Task: estimate the HSE06 on r²SCAN geometries result for an interstitial Pd atom in amorphous hydrogenated silicon carbonitride, a-SiCN:H, containing 39 at.% H (charge 0, mean over cells) (remark: not checked against measurements; the glass is a bond-switching model).
Answer: diffusion barrier for 10 Å of travel starting at the global-minimum site 1.50 eV

Q: What does DD-PBE0 on r²SCAN geometries give for an excess Ir atom in non-crystalline Al2SiO5 (charge +1, mean over cells) (remark: not checked against measurements; a learned potential made the glass; a saddle is unconfirmed)?
A: The diffusion barrier for 10 Å of travel starting at the global-minimum site is 2.62 eV.

Q: What does HSE06 on r²SCAN geometries give for an interstitial Ag atom in amorphous hydrogenated silicon carbonitride, a-SiCN:H, containing 39 at.% H (charge +1, mean over cells) (remark: not checked against measurements; the glass is a bond-switching model)?
A: The diffusion barrier for 10 Å of travel starting at the global-minimum site is 1.11 eV.

Q: What does HSE06 on r²SCAN geometries give for an excess Ni atom in non-crystalline ZrSiO4 (charge +2, mean over cells) (remark: not checked against measurements; a learned potential made the glass)?
A: The diffusion barrier for 10 Å of travel starting at the global-minimum site is 1.98 eV.

Task: estimate the HSE06 on r²SCAN geometries result for Zn interstitial in amorphous SiOCN with an H content of 11% (charge 0, mean over cells) (remark: not checked against measurements; the glass is a bond-switching model; a lower path may be missing; an electronic state is unsure).
Answer: diffusion barrier for 10 Å of travel starting at the global-minimum site 2.77 eV

Q: What does DFT-r2SCAN give for an excess Sn atom in non-crystalline La2O3 (charge +2, mean over cells) (remark: not checked against measurements; a learned potential made the glass; a saddle is unconfirmed; a lower path may be missing; the glass settles at the lowest site, which raises the barrier)?
A: The diffusion barrier for 10 Å of travel starting at the global-minimum site is 5.03 eV.

Task: estimate the DFT-r2SCAN result for an excess Y atom in non-crystalline Zr2Al2O7 (charge +3, mean over cells) (remark: not checked against measurements; a learned potential made the glass; a lower path may be missing).
Answer: diffusion barrier for 10 Å of travel starting at the global-minimum site 4.41 eV

Q: What does DFT-r2SCAN give for an extra Ca atom in amorphous Zr2Al2O7 (charge +2, mean over cells) (remark: not checked against measurements; a learned potential made the glass; a lower path may be missing)?
A: The diffusion barrier for 10 Å of travel starting at the global-minimum site is 4.27 eV.

Task: estimate the DFT-r2SCAN result for an excess Mo atom in non-crystalline Y2O3 (charge +3, mean over cells) (remark: not checked against measurements; a learned potential made the glass; a lower path may be missing; the glass settles at the lowest site, which raises the barrier).
Answer: diffusion barrier for 10 Å of travel starting at the global-minimum site 4.53 eV

Q: What does DD-PBE0 on r²SCAN geometries give for an extra Mg atom in amorphous ZrSiO4 (charge +2, mean over cells) (remark: not checked against measurements; a learned potential made the glass)?
A: The diffusion barrier for 10 Å of travel starting at the global-minimum site is 1.95 eV.

Q: What does HSE06 on r²SCAN geometries give for an extra Ir atom in amorphous silicon oxycarbide with 9% C and no H (charge 0, mean over cells) (remark: not checked against measurements; the glass is a bond-switching model)?
A: The diffusion barrier for 10 Å of travel starting at the global-minimum site is 2.49 eV.

Q: What does HSE06 on r²SCAN geometries give for an excess Ni atom in non-crystalline Al2SiO5 (charge +1, mean over cells) (remark: not checked against measurements; a learned potential made the glass)?
A: The diffusion barrier for 10 Å of travel starting at the global-minimum site is 1.43 eV.

Task: estimate the DFT-r2SCAN result for one additional W atom in an amorphous SiOₓ network with x = 1.5 (charge +1, mean over cells) (remark: not checked against measurements; the glass is a bond-switching model; an electronic state is unsure).
Answer: diffusion barrier for 10 Å of travel starting at the global-minimum site 2.75 eV

Q: What does r²SCAN+rVV10 on r²SCAN geometries give for an extra Ti atom in fluorosilicate glass (SiOF) with 7% F (charge 0, mean over cells) (remark: not checked against measurements; the glass is a bond-switching model; charge or spin leaves the guest in some cells; a lower path may be missing)?
A: The diffusion barrier for 10 Å of travel starting at the global-minimum site is 2.21 eV.

Q: What does HSE06 on r²SCAN geometries give for an excess Al atom in non-crystalline GeSe2 (charge +1, mean over cells) (remark: not checked against measurements; a learned potential made the glass; the guest binds to a flaw of the glass in some cells; a lower path may be missing)?
A: The diffusion barrier for 10 Å of travel starting at the global-minimum site is 2.60 eV.

Task: estimate the PBEsol on r²SCAN geometries result for an excess Ir atom in non-crystalline La2Hf2O7 (charge 0, mean over cells) (remark: not checked against measurements; a learned potential made the glass).
Answer: diffusion barrier for 10 Å of travel starting at the global-minimum site 1.73 eV

Q: What does DD-PBE0 on r²SCAN geometries give for an excess Sn atom in non-crystalline TiO2 (charge +4, mean over cells) (remark: not checked against measurements; a learned potential made the glass; a lower path may be missing)?
A: The diffusion barrier for 10 Å of travel starting at the global-minimum site is 3.00 eV.

Q: What does r²SCAN+rVV10 on r²SCAN geometries give for an extra W atom in amorphous SiO2 of ordinary density, built by bond switching (charge 0, mean over cells) (remark: not checked against measurements; the glass is a bond-switching model; a lower path may be missing; an electronic state is unsure)?
A: The diffusion barrier for 10 Å of travel starting at the global-minimum site is 3.64 eV.

Task: estimate the r²SCAN+rVV10 on r²SCAN geometries result for an excess Ru atom in non-crystalline La2O3 (charge +2, mean over cells) (remark: not checked against measurements; a learned potential made the glass; a lower path may be missing; may be too low, as a lower state was found; a saddle is unconfirmed; the glass settles at the lowest site, which raises the barrier).
Answer: diffusion barrier for 10 Å of travel starting at the global-minimum site 4.22 eV

Task: estimate the DD-PBE0 on r²SCAN geometries result for an excess Ni atom in non-crystalline Si4O5N2 (charge +1, mean over cells) (remark: not checked against measurements; a learned potential made the glass).
Answer: diffusion barrier for 10 Å of travel starting at the global-minimum site 1.64 eV

Q: What does DD-PBE0 on r²SCAN geometries give for Ir interstitial in amorphous SiOCN with an H content of 11% (charge 0, mean over cells) (remark: not checked against measurements; the glass is a bond-switching model; a lower path may be missing)?
A: The diffusion barrier for 10 Å of travel starting at the global-minimum site is 3.35 eV.

Q: What does r²SCAN+rVV10 on r²SCAN geometries give for an excess Al atom in non-crystalline As2Se3 (charge +1, mean over cells) (remark: the same calculation in r2SCAN missed its lab check; a learned potential made the glass; the guest binds to a flaw of the glass in some cells)?
A: The diffusion barrier for 10 Å of travel starting at the global-minimum site is 1.82 eV.

Q: What does r²SCAN+rVV10 on r²SCAN geometries give for a single Ag interstitial in amorphous SiO2 containing one OH group for every six Si atoms (charge 0, mean over cells) (remark: not checked against measurements; the glass is a bond-switching model; a lower path may be missing)?
A: The diffusion barrier for 10 Å of travel starting at the global-minimum site is 0.85 eV.